amorphous InGaZnO4 of low density (5.24 g/cm³), Ga atom (neighbours O at 1.81, 1.82 and 1.85 Å; nearest metal Ga at 3.12 Å; 1.74 Å from the defect) with the most spin in its sphere at an O vacancy (charge +1; the missing O was bonded to 2 Ga and 2 Zn; nearest metals Ga at 1.7 Å, Ga at 1.9 Å, Zn at 2.5 Å, Zn at 3.3 Å and Zn at 3.7 Å)
functional: HSE06 on r²SCAN geometries
remark: not checked against measurements; a learned potential made the glass; this method's Ga and In couplings were 30 to 70% too small in two measured radicals; the isotropic part lacks core polarization; this form is never the stable one in HSE06
⁶⁹Ga isotropic hyperfine coupling constant: 1016 MHz
principal hyperfine parameter Aii(⁶⁹Ga), smallest by absolute value: 958 MHz
intermediate-magnitude ⁶⁹Ga A-tensor principal component: 962 MHz
⁶⁹Ga hyperfine principal value (largest in magnitude): 1128 MHz

a-Ga2O3, Ga atom (neighbours O at 1.82, 1.89 and 1.92 Å; nearest metal Ga at 3.10 Å; 1.92 Å from the defect) with the most spin in its sphere at an O vacancy (charge +1; the missing O was bonded to 3 Ga; nearest metals Ga at 1.9 Å, Ga at 2.0 Å, Ga at 2.2 Å, Ga at 3.1 Å and Ga at 3.3 Å)
functional: LAK on r²SCAN geometries
remark: not checked against measurements; a learned potential made the glass; the isotropic part lacks core polarization; this form is never the stable one in HSE06
⁶⁹Ga isotropic hyperfine coupling constant: 2749 MHz
principal hyperfine parameter Aii(⁶⁹Ga), smallest by absolute value: 2674 MHz
intermediate-magnitude ⁶⁹Ga A-tensor principal component: 2675 MHz
⁶⁹Ga hyperfine principal value (largest in magnitude): 2899 MHz